Simulation summary

At the r²SCAN level, Hg2WO4 (C2/c) shows a volumetric mass density of 9.39 g/cm3, a decomposition energy ΔE$_{d}$ (compound minus competing phases) of -29 meV per atom and a cohesive energy of 4.39 eV/atom.
At the r²SCAN level, CaRhH$_{7}$ (Imm2) shows a volumetric mass density of 2.78 g/cm3, a decomposition energy ΔE$_{d}$ (compound minus competing phases) of 46 meV per atom and a cohesive energy of 2.98 eV/atom.
According to r²SCAN, NaTiSbO$_{5}$ (Cc) has a volumetric mass density of 4.26 g/cm3, a decomposition energy ΔE$_{d}$ (compound minus competing phases) of 162 meV per atom and a cohesive energy of 5.02 eV/atom.
At the r²SCAN level, NaICl$_{4}$ (C2/m) shows a volumetric mass density of 2.75 g/cm3, a decomposition energy ΔE$_{d}$ (compound minus competing phases) of 30 meV per atom and a cohesive energy of 2.12 eV/atom.
At the r²SCAN level, Na$_{2}$TeO$_{4}$ (Cmmm) shows a volumetric mass density of 3.90 g/cm3, a decomposition energy ΔE$_{d}$ (compound minus competing phases) of 47 meV per atom and a cohesive energy of 3.77 eV/atom. As measured, Na2TeO4 (orthorhombic, Pbcn) has a density of 4.28 g/cm³ (measured density).
According to r²SCAN, RbHgF$_{3}$ (I4/mcm) has a volumetric mass density of 6.25 g/cm3, a decomposition energy ΔE$_{d}$ (compound minus competing phases) of -17 meV per atom and a cohesive energy of 2.94 eV/atom.
At the r²SCAN level, SrCuSi (P6$_{3}$/mmc) shows a volumetric mass density of 4.39 g/cm3, a decomposition energy ΔE$_{d}$ (compound minus competing phases) of 19 meV per atom and a N(E$_{F}$) of 0.63 per eV per atom.
According to r²SCAN, RbAlF4 (P4/mbm) has a volumetric mass density of 3.81 g/cm3, a decomposition energy ΔE$_{d}$ (compound minus competing phases) of -19 meV per atom and a cohesive energy of 4.96 eV/atom.